Calculated properties

| crystal | symmetry | method | result |
|---|---|---|---|
| Sc$_{3}$Ni$_{6}$In$_{2}$ intermetallic | Im$\bar{3}$m, no. 229 | r2SCAN | shortest Ni–In bond length 2.54 Å; shortest Sc–Ni bond length 2.60 Å |
| cerium zinc silicide CeZnSi | P$\bar{6}$m2, no. 187 | r2SCAN | shortest Zn–Si bond length 2.41 Å; shortest Ce–Si bond length 3.23 Å |